HSE06 predicts that C on Se's site in rhombohedral Bi2Se3 (space group R-3m) (on the 6c site with 3 Bi neighbours at a mean 2.85 Å) (remark: this charge state isn't settled) has a minimum C–Se interatomic distance in charge state +6 of 1.82 Å, a distance of the C atom from the lattice site, charge +6 of 3.28 Å, a minimum C–Se interatomic distance in charge state +5 of 1.85 Å, a distance of the C atom from the lattice site, charge +5 of 2.60 Å, a minimum C–Se interatomic distance in charge state +4 of 1.85 Å and a distance of the C atom from the lattice site, charge +4 of 2.60 Å.
DD-RSH-CAM predicts that C on Mg's site in MgZnSe2 (space group P-4m2) (an ordered alloy) has a minimum C–Se interatomic distance in charge state -2 of 1.81 Å and a distance of the C atom from the lattice site, charge -2 of 3.01 Å.